| Crystal | Space group | Case | Functional | Remark | Result |
|---|---|---|---|---|---|
| Ta4Pt5 | I4/mmm | - | r²SCAN | - | volume per atom 16 Å³/atom |
| Hg7O3Cl2 | Pbcm | ε_biax = +2% in the (001) plane, all other strains zero | HSE | without LO-TO splitting | highest-frequency Γ mode without LO–TO splitting 565 cm^-1 |
| Sn2PtS6 | P-3m1 | - | r²SCAN+rVV10 | - | electron effective mass 0.45 mₑ |
| GaIn4AsSb4 | Cm | - | MACE-MPA-0 (machine-learned potential) | - | Debye temperature from elastic constants 195.5 K |